Calculated properties

Formula	Symmetry	Functional	Remark	Result
Ba3Ga3NbSi2O14	P321	r2SCAN	without LO-TO splitting	highest-frequency Γ mode without LO–TO splitting 998 cm⁻¹
Ba2 Ca2 Sb1 Tl1	P4mm	r2SCAN	-	enthalpy of formation -0.79 eV/atom